{"formula": "Sc₆Sb₃As₂Se", "sg": "C2/m, No. 12", "case": "Mössbauer hyperfine parameters of 121Sb", "xc": "r2SCAN meta-GGA", "site-averaged isomer shift δIS (rel. to InSb) [mm/s]": 1.34}